Calculated properties

## non-crystalline InGaZnO4, Zn atom (neighbours O at 1.93, 2.02, 2.02 and 2.03 Å; nearest metal In at 2.94 Å; 2.39 Å from the defect) at an O vacancy (charge +2; the missing O was bonded to 2 Ga and 1 Zn; nearest metals Ga at 2.3 Å, Zn at 2.4 Å, Ga at 2.4 Å, Ga at 3.1 Å and In at 3.5 Å)
r2SCAN results
remark: such values missed their lab check; a learned potential made the glass
⁶⁷Zn C_Q: 36.5 MHz
EFG asymmetry parameter η: 0.24